HSE06 hybrid DFT run on Hg2AlIn7Sb8Te2 [Pm] (remark: doubtful: it includes the strain energy of another functional's geometry) finished: energy of mixing from HgIn4Sb4Te and HgAl4Sb4Te in the R3m structure = 4.264 meV/atom